DFT results

the gas-phase ion-pair formation e⁻ + SnH2(OMe2) → SnH2⁻ + Me2O⁺ + e⁻ was studied in B2GP-PLYP-D3(BJ)//ωB97X-D3(BJ) (remark: not checked against measurements), where its thermochemical onset at 0 K equals 9.39 eV.
Within r2SCAN-D4//ωB97X-D3(BJ), the reaction B(O)H(g) + e⁻ → BO⁺(g) + H(g) + 2e⁻ (remark: not checked against measurements) is found to have a thermochemical onset at 0 K of 17.84 eV.
Within ωB97M-V//ωB97X-D3(BJ), the gas-phase dissociative electron attachment e⁻ + SnMe(OH) → Sn(OH) + CH3⁻ (remark: not checked against measurements) is found to have a thermochemical onset at 0 K of 2.41 eV.
Within B2GP-PLYP-D3(BJ)//ωB97X-D3(BJ), the gas-phase dissociative ionization e⁻ + Ru(dmbd)(CO)3 → Ru(CO)3⁺ + dmbd + 2 e⁻ (dmbd: 2,3-dimethylbutadiene) (remark: not checked against measurements) is found to have a thermochemical onset at 0 K of 10.86 eV.
dissociative electron ionisation of an isolated RhOBr2 molecule giving neutral RhBr2, O⁺ and 2 outgoing electrons was studied in PBE0-D3(BJ)//ωB97X-D3(BJ) (remark: not checked against measurements), where its thermochemical onset at 0 K equals 17.30 eV.
the gas-phase dissociative electron attachment e⁻ + tBuCOOH → (CH3)2CC(O)OH⁻ + CH3 (parent molecule: pivalic acid) was studied in ωB97M-V//ωB97X-D3(BJ) (remark: not checked against measurements), where its thermochemical onset at 0 K equals 1.99 eV.
the gas-phase dissociative ionization e⁻ + AlMe2(OEt) → AlMe(OEt) + CH3⁺ + 2 e⁻ was studied in ωB97M-V//ωB97X-D3(BJ) (remark: not checked against measurements), where its thermochemical onset at 0 K equals 13.36 eV.
Within r2SCAN-D4//ωB97X-D3(BJ), the dipolar dissociation (DD) channel e⁻ + ZrCl4(NH3) → Cl⁻ + [ZrCl3(NH3)]⁺ + e⁻ (gas phase) (remark: not checked against measurements) is found to have a thermochemical onset at 0 K of 7.41 eV.
the gas-phase dissociative electron attachment e⁻ + PhCF3 → C7H4F3 (SMILES FC(F)(F)c1[c]cccc1) + H⁻ (parent molecule: trifluoromethylbenzene) was studied in PBE0-D3(BJ)//ωB97X-D3(BJ) (remark: not checked against measurements), where its thermochemical onset at 0 K equals 4.13 eV.
Within B2GP-PLYP-D3(BJ)//ωB97X-D3(BJ), the gas-phase dissociative ionization e⁻ + InPhCl2 → InPhCl⁺ + Cl + 2 e⁻ (remark: not checked against measurements) is found to have a thermochemical onset at 0 K of 10.66 eV.
Within ωB97M-V//ωB97X-D3(BJ), the gas-phase dissociative ionization e⁻ + Ru(CO)3(NCMe) → Ru(CO)2(NCMe)⁺ + CO + 2 e⁻ (NCMe: acetonitrile) (remark: not checked against measurements; far from the other functionals) is found to have a thermochemical onset at 0 K of 7.66 eV.
the gas-phase dissociative electron attachment e⁻ + iPr-fmd → (CH3)2CHNCHN⁻ + iPr (parent molecule: the neutral radical of the N,N'-diisopropylformamidinato ligand) was studied in PBE0-D3(BJ)//ωB97X-D3(BJ) (remark: not checked against measurements), where its thermochemical onset at 0 K equals 1.31 eV.
Within PBE0-D3(BJ)//ωB97X-D3(BJ), the gas-phase dissociative ionization e⁻ + IrCp(CO)(PMe3) → IrCp(PMe3) + CO⁺ + 2 e⁻ (remark: not checked against measurements) is found to have a thermochemical onset at 0 K of 17.29 eV.
Within CCSD(T)//ωB97X-D3(BJ), the dipolar dissociation (DD) channel e⁻ + MoSF2 → F⁻ + [MoSF]⁺ + e⁻ (gas phase) (remark: not checked against measurements; some of this molecule's thresholds have a large triples correction; spin-contaminated) is found to have a thermochemical onset at 0 K of 10.41 eV.
the gas-phase dissociative ionization e⁻ + IrCp(CO)(OH2) → IrCp(OH2)⁺ + CO + 2 e⁻ was studied in ωB97M-V//ωB97X-D3(BJ) (remark: not checked against measurements; far from the other functionals), where its thermochemical onset at 0 K equals 8.38 eV.
dissociative electron ionisation of an isolated MoF4Cl2 molecule giving neutral MoF3Cl2, F⁺ and 2 outgoing electrons was studied in B2GP-PLYP-D3(BJ)//ωB97X-D3(BJ) (remark: not checked against measurements), where its thermochemical onset at 0 K equals 20.71 eV.